Computed values

- 4H-SiC, cobalt at the carbon position, 4H polytype, quasi-cubic (k) C site, charge -1, Co relaxed off the site, like an interstitial beside a vacancy: DFT-r2SCAN Co displacement from the ideal lattice site 1.59 Å